DFT results

PdNiAuIn (Pmmm), -2% (001) biaxial strain / r2SCAN meta-GGA / density of electronic states g(E) within roughly 0.2 eV on either side of the Fermi level 0.272 states/eV per atom / E_strain 8.957 meV per atom / direction-averaged in-plane stress σ_ip (positive for tension) -4.812 GPa
Sc2Zr2CoNiZn2 (I4mm), at 4 GPa / WC (remark: doubtful: the average over energy may be far from the value at the Fermi level itself, and can even change the other way) / density of electronic states g(E) within roughly 0.2 eV on either side of the Fermi level 0.825 states/eV per atom
SrPdAs (P63/mmc), at the lattice parameters of SrPdP / HSE03+SOC / density of electronic states g(E) within roughly 0.2 eV on either side of the Fermi level 0.393 states/eV per atom
Zr2PdAl3 (R-3m), +3% uniaxial strain along [1-100], other dimensions held / DFT-LDA / density of electronic states g(E) within roughly 0.2 eV on either side of the Fermi level 1.012 states/eV per atom
YScCTe (P-6m2), at the lattice parameters of YScCSe / HISS / density of electronic states g(E) within roughly 0.2 eV on either side of the Fermi level 0.079 states/eV per atom
SnSi3Ge4 (P3m1), at 1.5 GPa / WC / density of electronic states g(E) within roughly 0.2 eV on either side of the Fermi level 0.108 states/eV per atom
NbW (Pm-3m) / r2SCAN+D3(BJ) / density of electronic states g(E) within roughly 0.2 eV on either side of the Fermi level 0.613 states/eV per atom / average band velocity magnitude at E_F 7.943 10⁵ m/s / direction-averaged Drude plasma frequency 8.368 eV / (ρλ)_avg over directions 6.740 10⁻¹⁶ Ω m² / relative energy vs. the Cmmm polymorph 6.37 meV per atom
RuSn2 (I4/mcm) / r2SCAN+SOC / density of electronic states g(E) within roughly 0.2 eV on either side of the Fermi level 0.610 states/eV per atom
Hf3Te5Se (R3), at the lattice parameters of Ti3Te5Se / rev-vdW-DF2 / density of electronic states g(E) within roughly 0.2 eV on either side of the Fermi level 0.324 states/eV per atom
Ca3InO (Pm-3m), at 6 GPa / WC / density of electronic states g(E) within roughly 0.2 eV on either side of the Fermi level 0.746 states/eV per atom
RuNiCu (P4mm) / r2SCAN meta-GGA / density of electronic states g(E) within roughly 0.2 eV on either side of the Fermi level 0.945 states/eV per atom / spin polarization near the Fermi level 1.17 % / largest local magnetic moment (spin contribution) 1.283 μB
A15 V3Ir, [001]–[110] shear strain: +0.75% / HSE06 hybrid DFT / density of electronic states g(E) within roughly 0.2 eV on either side of the Fermi level 0.341 states/eV per atom / E_strain 0.299 meV per atom / shear stress 0.948 GPa
CaLa2AuAl3Ge2 (Amm2) / HSE06 hybrid DFT / density of electronic states g(E) within roughly 0.2 eV on either side of the Fermi level 0.345 states/eV per atom
CaLu2SbN (P4/mmm), at the lattice parameters of CaLa2SbN / HISS+SOC / density of electronic states g(E) within roughly 0.2 eV on either side of the Fermi level 0.764 states/eV per atom
TaVMoRu (P4mm), +0.5% (100) biaxial strain / HSE06 hybrid DFT / density of electronic states g(E) within roughly 0.2 eV on either side of the Fermi level 0.249 states/eV per atom / average band velocity magnitude at E_F 4.669 10⁵ m/s / E_strain 1.282 meV per atom / direction-averaged in-plane stress σ_ip (positive for tension) 2.749 GPa
rutile-type tungsten(IV) oxide, -1% (100) biaxial strain / DFT (PBEsol) / density of electronic states g(E) within roughly 0.2 eV on either side of the Fermi level 0.235 states/eV per atom / direction-averaged Drude plasma frequency 4.151 eV / (ρλ)_avg over directions 17.08 10⁻¹⁶ Ω m² / E_strain 2.582 meV per atom / direction-averaged in-plane stress σ_ip (positive for tension) -3.869 GPa